Computed values

| Formula | Case | Method | Lowest harmonic frequency [cm-1] |
|---|---|---|---|
| gaseous C9H18N3O6Sb (SMILES CN(C)C(=O)[O][Sb]([O]C(=O)N(C)C)[O]C(=O)N(C)C) | from the crystal with space group P21/c, Z = 4 per primitive cell | rev-vdW-DF2 | 25 |
| gaseous Co(C6H10)(C5H5) (C6H10 has SMILES C=C(C)C(=C)C) | from the crystal with space group P21/c, Z = 4 per primitive cell | rev-vdW-DF2 | 7 |